Computed values

We ran DFT (r2SCAN) on cleavage along the (100) plane of CdTe (F4̄3m, No. 216) (cleavage between adjacent Te and Cd planes spaced 1.64 Å apart) (remark: not checked against measurements) and found that its ideal cleavage strength (rigid separation) is 12.3 GPa and its opening δ at σ_max is 1.05 Å.